r2SCAN meta-GGA predicts that the (010) surface of InGa2PSb2 (Cm) (8.5 Å film) has a valence band maximum below the vacuum level of 4.92 eV.
MACE-MPA-0 (machine-learned potential) predicts that a neutral O interstitial in TaRuPtPd (Pmmm) (32-atom cell, from the pure elements) has a formation energy E_f of 0.05 eV.
HSE06 hybrid DFT predicts that germanium on a lattice site (site 1 of 2) in aluminium (P4₁32, cubic) (1 in 40) (remark: doubtful) has an electronic density of states near the Fermi level (within about 0.4 eV) of 0.337 states/eV per atom.
MACE-MPA-0 (machine-learned potential) gives PbBi₂O₆ (P-31m, trigonal) an E_f of -1.08 eV/atom.
DFT (PBEsol) predicts that substitutional sulfur on the chlorine site in a sheet of lithium hexachlorohafnate (1 in 24) has a valence band maximum below the vacuum level of 6.80 eV.
r2SCAN meta-GGA gives a neutral indium vacancy defect (site 2 of 3) in In₅P₃Sb₂ (C2, monoclinic) (30-atom cell, from the pure elements) a formation energy E_f of 3.49 eV.
HSE06 hybrid DFT gives PdPt₅Cu₄ (P2/m, monoclinic) a formation energy referenced to the R-3m phases of Pt₃Cu₂ and Pd₃Cu₂ of -17.62 meV per atom.
HSE06 hybrid DFT predicts that substitutional phosphorus on the sulfur site in Cu₂HgSnS₂Se₂ (C2, monoclinic) (1 in 8) has a substitution energy E_sub of 1.37 eV.
r2SCAN+SOC gives beta-LiSn an electronic density of states near the Fermi level (within about 0.4 eV) of 0.244 states/eV per atom.
r2SCAN meta-GGA gives Pt substituting for Pd in Sr2PdAuIn4 (Amm2) (1 in 4) a substitution energy E_sub of -0.39 eV.
SevenNet-l3i5 (machine-learned potential) predicts that ZrPtNi₄ (F-43m, cubic) has a polycrystalline shear modulus in the Voigt-Reuss-Hill approximation of 73.34 GPa, an isotropic Young's modulus in the Voigt–Reuss–Hill (VRH) scheme of 196.8 GPa, an elastic stiffness coefficient c11 of 294.0 GPa, an elastic stiffness coefficient c12 of 164.5 GPa, an elastic stiffness coefficient c44 of 79.69 GPa and a Voigt-Reuss-Hill Poisson ratio ν_VRH of 0.342.
HISS+SOC predicts that Mg₆Pd₂AlGa (Pmm2, orthorhombic) has an electronic density of states near the Fermi level (within about 0.4 eV) of 0.301 states/eV per atom.